Simulation summary

Within HSE06 on r2SCAN geometries, an In atom (with a share of the trapped electrons; neighbours O at 2.17, 2.22, 2.23 and 2.27 Å; nearest metal Ga at 2.73 Å; 1.53 Å from the defect) at an O vacancy (charge 0; the missing O was bonded to 2 In and 1 Ga; nearest metals In at 1.5 Å, Ga at 1.7 Å, In at 2.5 Å, Zn at 3.2 Å and In at 3.5 Å) in amorphous InGaZnO4 of low density (5.53 g/cm³) (remark: such values missed their lab check, which had only other elements; a learned potential made the glass) is found to have a QCC C_Q for In-115 of -174 MHz and a ηQ of 0.48.